DFT results

Compound & Symmetry & Case & Functional & Remark & Result \\
\hline
InGa2AlP4 & P-4m2 & (001)-plane biaxial strain: +1% & PBEsol & - & energy relative to the unstrained structure 1.446 meV per atom; mean in-plane stress (negative in compression) 1.175 GPa \\
Ge3Se4O2 & P1 & (010) biaxial strain, ε∥ = +2.4%, ε⊥ = 0 & LDA & - & energy relative to the unstrained structure 7.140 meV per atom; mean in-plane stress (negative in compression) 2.038 GPa \\
Ag2GaBSSe3 & P1 & (001)-plane biaxial strain: -1% & PBEsol+D3(BJ) & - & energy relative to the unstrained structure 0.884 meV per atom; mean in-plane stress (negative in compression) -0.712 GPa \\
WSe3 & Pm-3m & +0.8% biaxial strain in the (001) plane & HSE06 & doubtful & energy relative to the unstrained structure 1.938 meV per atom \\
AlN & F-43m & ε = -1.5% along [111], all other strain components zero & r²SCAN & - & energy relative to the unstrained structure 3.735 meV per atom; tension-positive uniaxial stress -7.315 GPa \\
Na2SrPbCl6 & R3 & sheared by +3.38% between the [11-20] and [1-100] axes & PBEsol & - & energy relative to the unstrained structure 0.716 meV per atom; shear stress σs 0.242 GPa \\
InAl2NAs2 & P3m1 & -0.5% biaxial strain in the (0001) plane & r²SCAN & - & energy relative to the unstrained structure 0.635 meV per atom; mean in-plane stress (negative in compression) -0.952 GPa \\
MgSc2GeO6 & P-3m1 & +1.6% biaxial strain in the (0001) plane & r²SCAN & - & energy relative to the unstrained structure 3.700 meV per atom; mean in-plane stress (negative in compression) 3.042 GPa \\
CdZn3Hg2S5Se & Cm & (001)-plane biaxial strain: +3.6% & LDA & - & energy relative to the unstrained structure 20.78 meV per atom; mean in-plane stress (negative in compression) 4.141 GPa \\
GeSi5C2 & Pmm2 & uniaxial [100] strain of +1.2% & HISS & - & energy relative to the unstrained structure 1.704 meV per atom; tension-positive uniaxial stress 3.095 GPa \\
rhombohedral ScCuO2 & - & uniaxial [0001] strain of -1.2% & r²SCAN & - & energy relative to the unstrained structure 1.915 meV per atom; tension-positive uniaxial stress -3.833 GPa \\
Cd3HgZn2Te6 & Cm & (100)-plane biaxial strain: +2% & PBEsol & - & energy relative to the unstrained structure 3.593 meV per atom; mean in-plane stress (negative in compression) 0.884 GPa \\
SiC & Cmmm & +1.6% biaxial strain in the (001) plane & r2SCAN+D3(BJ) & - & energy relative to the unstrained structure 6.473 meV per atom; mean in-plane stress (negative in compression) 4.478 GPa \\
In3GaP2As2 & Amm2 & sheared by +1.12% between the [100] and [010] axes & r²SCAN & - & energy relative to the unstrained structure 0.234 meV per atom; shear stress σs 0.261 GPa \\
Y2CBr2 & R-3m & sheared by +3.6% between the [11-20] and [0001] axes & rVV10 & - & energy relative to the unstrained structure 1.018 meV per atom; shear stress σs 0.371 GPa \\
Hf2Mn3Ir & R-3m & (11-20)-plane biaxial strain: -3% & SevenNet-0 (machine-learned potential) & not the ground state; doubtful: it relaxed to a cell whose proportions differ from the given one's by over 8% & energy relative to the unstrained structure 17.63 meV per atom; mean in-plane stress (negative in compression) -6.262 GPa \\
wurtzite CdTe & P63mc & sheared by +1.5% between the [11-20] and [1-100] axes & r²SCAN & - & energy relative to the unstrained structure 0.324 meV per atom; shear stress σs 0.196 GPa \\
KNa2Au3P2 & R-3m & +1.5% shear strain between [1-100] and [0001] & rev-vdW-DF2 & - & energy relative to the unstrained structure 0.170 meV per atom; shear stress σs 0.279 GPa \\
LaY3Pd4O10 & Pm & (001)-plane biaxial strain: +1.2% & PBEsol & - & energy relative to the unstrained structure 2.572 meV per atom; mean in-plane stress (negative in compression) 2.661 GPa \\
Bi2In2S5O & P1 & (010) biaxial strain, ε∥ = -2.25%, ε⊥ = 0 & r2SCAN+SOC & - & energy relative to the unstrained structure 11.53 meV per atom; mean in-plane stress (negative in compression) -3.690 GPa \\
ZrSi2-type HfSi2 & - & (010)-plane biaxial strain: +1% & PET-OMat-S (machine-learned potential) & - & energy relative to the unstrained structure 2.512 meV per atom; mean in-plane stress (negative in compression) 2.450 GPa \\
HfZrS4 & P2/m & -3% uniaxial strain along [010], other dimensions held & rVV10 & - & energy relative to the unstrained structure 9.237 meV per atom; tension-positive uniaxial stress -4.394 GPa \\
KGeO6I & P312 & +1.2% uniaxial strain along [1-100] & r²SCAN & - & energy relative to the unstrained structure 1.024 meV per atom; tension-positive uniaxial stress 1.865 GPa \\
ilmenite-type MgGeO3 & - & uniaxial [0001] strain of -2% & r2SCAN+D3(BJ) & - & energy relative to the unstrained structure 3.521 meV per atom; tension-positive uniaxial stress -5.879 GPa \\
calcite (CaCO3) & - & (10-10)-plane biaxial strain: +2.25% & LDA & - & energy relative to the unstrained structure 4.203 meV per atom; mean in-plane stress (negative in compression) 2.572 GPa \\
CaMg2CdO4 & Cmmm & +3% biaxial strain in the (001) plane, other dimensions held & vdW-DF2 & - & energy relative to the unstrained structure 19.47 meV per atom; mean in-plane stress (negative in compression) 7.670 GPa \\
α′-Ag3In & Pm-3m & +3.6% shear strain between [110] and [001] & LDA & doubtful & energy relative to the unstrained structure 1.434 meV per atom \\
GaAl3P2Bi2 & R3m & (0001) biaxial strain, ε∥ = +1.5%, ε⊥ = 0 & r²SCAN & - & energy relative to the unstrained structure 5.022 meV per atom; mean in-plane stress (negative in compression) 2.002 GPa \\
CaPd2AsP3 & Imm2 & (001)-plane biaxial strain: +2.4% & HSE06 & - & energy relative to the unstrained structure 12.26 meV per atom; mean in-plane stress (negative in compression) 4.019 GPa \\
zinc-blende ZnO & - & uniaxial [110] strain of -1.6% & r2SCAN+rVV10 & - & energy relative to the unstrained structure 1.042 meV per atom; tension-positive uniaxial stress -1.690 GPa \\
MgZnS2 & P3m1 & uniaxial [1-100] strain of +1% & PBEsol+U & - & energy relative to the unstrained structure 0.392 meV per atom; tension-positive uniaxial stress 0.684 GPa \\
Ga4BAs5 & I-4m2 & -2% uniaxial strain along [100] & CHGNet 0.3.0 (machine-learned potential) & - & energy relative to the unstrained structure 1.349 meV per atom; tension-positive uniaxial stress -0.983 GPa \\